Within ωB97M-V//ωB97X-D3(BJ), gaseous In(allyl)2⁺ (cation of: bis(allyl)indium) is found to have a spin degeneracy of the electronic ground state of 1.
gaseous Co(SiH3)(CO)3 (name: tricarbonyl(silyl)cobalt) was studied in ωB97M-V//ωB97X-D3(BJ), where its spin degeneracy of the electronic ground state equals 1.
gaseous InCl(NH3) (name: amminechloroindium) was studied in ωB97M-V//ωB97X-D3(BJ), where its spin degeneracy of the electronic ground state equals 1.
Within ωB97M-V//ωB97X-D3(BJ), gaseous MnOCl⁻ (anion of: chlorooxomanganese) is found to have a spin degeneracy of the electronic ground state of 6.
Within ωB97M-V//ωB97X-D3(BJ), gaseous NiCl2(NMe3)⁺ (in loosely held pieces, cation of: dichloro(trimethylamine)nickel) is found to have a spin degeneracy of the electronic ground state of 4.
Within ωB97M-V//ωB97X-D3(BJ), gaseous Co(NHSi(NH2)3)Cp (remark: a ground state's spin is unsure) is found to have a ground-state spin degeneracy 2S+1 of 4.
gaseous NiCl2(thf)⁺ (in loosely held pieces, cation of: dichloro(tetrahydrofuran)nickel) was studied in ωB97M-V//ωB97X-D3(BJ) (remark: DFT may falsely share the charge between the ion's pieces), where its spin degeneracy of the electronic ground state equals 2.
Within ωB97M-V//ωB97X-D3(BJ), gaseous NbOCl2⁻ (anion of: dichlorooxoniobium) (remark: a ground state's spin is unsure) is found to have a spin degeneracy of the electronic ground state of 3.
gaseous CaF⁻ (anion of: calcium monofluoride) was studied in ωB97M-V//ωB97X-D3(BJ), where its spin degeneracy of the electronic ground state equals 1.
Within ωB97M-V//ωB97X-D3(BJ), gaseous MoFCl3 (name: trichlorofluoromolybdenum) is found to have a spin degeneracy of the electronic ground state of 3.
Within ωB97M-V//PBE0-D3(BJ), gaseous LaI2 is found to have a ground-spin-state multiplicity of 2.
gaseous SMe⁺ (cation of: methanethiyl radical) was studied in ωB97M-V//ωB97X-D3(BJ), where its spin degeneracy of the electronic ground state equals 3.